amorphous In-Ga-Zn oxide (In:Ga:Zn = 4:2:3), interstitial H (charge -1) by r2SCAN meta-GGA (remark: not checked against measurements; a learned potential made the glass; with the core hole its sign may differ; some sites include a lasting rearrangement of the glass; most sites probably have a lower form) => scatter (1σ) of the initial-state O 1s binding-energy shift (among 24 sites, each averaged over the O within 4 Å of the defect, relative to the same atoms without it) 0.08 eV